First-principles data

compound & space group & method & density of states within about 0.4 eV of the Fermi level [states/eV per atom] \\
\hline
tetragonal In$_{3}$NSb$_{2}$ & I-4m2, tetragonal & r2SCAN & 0.218 \\